{"compound": "GeSb2Se2Te2", "space_group": "R3m, no. 160", "method": "r2SCAN", "remark": "doubtful: it includes the strain energy of another functional's geometry", "E_f [eV/atom]": -0.12}
{"compound": "monoclinic Ga2O3", "system": "(001) surface plane, 11.3 Å slab", "method": "r2SCAN+D3(BJ)", "IP [eV]": 7.07}
{"compound": "NiSeS", "space_group": "P21/c, no. 14", "system": "(001) surface plane, 5.7 Å slab", "method": "PBEsol", "surface energy γ [J/m2]": 0.36}
{"compound": "marcasite-type OsP2", "space_group": "Pnnm", "system": "(010) surface, 17.7 Å film", "method": "HSE06", "calculated direct gap Eg,dir [eV]": 1.307}
{"compound": "ZrPtSi2", "space_group": "Pmn21", "system": "(100) surface, 6.1 Å film", "method": "BLYP", "remark": "doubtful: it includes the strain energy of another functional's geometry", "surface energy γ [J/m2]": 0.59}
{"compound": "PbSi5GeC5", "space_group": "Cm", "method": "PET-MAD-S 1.6 (machine-learned potential)", "E_f [eV/atom]": 0.37}
{"compound": "Cu2HfSc", "space_group": "P4/mmm, no. 123", "system": "(110) surface plane, 11.3 Å slab", "method": "PBEsol", "surface energy γ [J/m2]": 1.66}
{"compound": "C14 HfAl2", "space_group": "P63/mmc", "system": "(10-10) surface, 9.0 Å film", "method": "PBEsol", "surface energy γ [J/m2]": 1.87}
{"compound": "Ga2In6Se5S3", "system": "two-dimensional crystal", "method": "PBE", "IP [eV]": 6.02}
{"compound": "CuPt-type GaAs0.5Sb0.5", "system": "(11-20) surface plane, 8.5 Å slab", "method": "optB88-vdW", "IP [eV]": 4.80}
{"compound": "Al4ZnNi", "space_group": "I422, no. 97", "system": "Cd atom occupying a Zn lattice site, 1 out of 4", "method": "optB88-vdW", "electronic DOS in a window of about ±0.4 eV centered on the Fermi energy [states/eV per atom]": 0.375}
{"compound": "FePd", "space_group": "R-3m", "system": "(11-20) surface, 9.5 Å film", "method": "PBE", "electronic DOS in a window of about ±0.2 eV centered on the Fermi energy [states/eV per atom]": 0.897, "DOS spin polarization near EF [%]": -64.94, "highest spin magnetic moment among all atomic sites [μB]": 3.052}
{"compound": "ordered In0.4Al0.6P", "space_group": "Imm2, no. 44", "system": "(100) surface plane, 6.0 Å slab", "method": "PBE", "conduction band minimum below the vacuum level [eV]": 4.77}
{"compound": "MoWN", "space_group": "Imma, no. 74", "system": "(110) surface plane, 4.5 Å slab", "method": "PBEsol", "mean nearest-neighbour distance [Å]": 1.978, "slab thickness d between the centres of the outermost atoms [Å]": 3.224, "minimum atomic pair distance r_min [Å]": 1.926}
{"compound": "ZnMg3KAsO3", "space_group": "Amm2, no. 38", "method": "PBE", "a [Å]": 4.297, "unit-cell parameter b [Å]": 6.625, "c-axis lattice parameter [Å]": 11.24}
{"compound": "Mo2NbTaP4", "space_group": "Amm2, no. 38", "system": "Hf atom occupying a Mo lattice site (site 1 of 2), 1 out of 6", "method": "vdW-DF-cx", "electronic DOS in a window of about ±0.4 eV centered on the Fermi energy [states/eV per atom]": 0.356}
{"compound": "SnSiGe2S8", "space_group": "C2", "method": "r2SCAN+rVV10", "remark": "doubtful: it includes the strain energy of another functional's geometry", "E_mix (ref. SiGe3S8 and Sn3SiS8, both C2) [meV/atom]": 2.538}
{"compound": "Ni4ReMo", "space_group": "C2/m, no. 12", "method": "PBE", "minimum atomic pair distance r_min [Å]": 2.535}
{"compound": "CuGaOS", "space_group": "P3m1", "system": "(11-20) surface, 3.5 Å film", "method": "revPBE", "remark": "doubtful: it includes the strain energy of another functional's geometry", "surface energy γ [J/m2]": -0.16}
{"compound": "hcp Au", "space_group": "P63/mmc", "system": "(0001) surface, 17.1 Å film", "experimental value": "Au (Fm-3m): mean surface energy 1.37 J/m² (measurement temperature uncertain)", "method": "EAM (force field)", "surface energy γ [J/m2]": 0.78}
{"compound": "ZrHf2S6", "space_group": "C2/m, no. 12", "method": "PBE+D3(BJ)", "volume [Å³ per atom]": 21.6}
{"compound": "SiC", "space_group": "P3m1, no. 156", "system": "(11-20) surface plane, 4.6 Å slab", "experimental value": "SiC (phase not stated): work function 3.5 eV (effective Richardson value, thermionic emission)", "method": "PBEsol", "work function [eV]": 4.88}
{"compound": "PdFeMnSi", "space_group": "F-43m, no. 216", "system": "(110) surface plane, 8.2 Å slab", "method": "PBEsol", "net magnetic moment μ [Bohr magnetons per atom]": 1.15}
{"compound": "GaAlIn4Sc4N10", "space_group": "Pm, no. 6", "method": "HSE03", "remark": "doubtful: it includes the strain energy of another functional's geometry", "E_mix (ref. Sc2In2AlN5 and Sc2In2GaN5, both R3m) [meV/atom]": 0.727}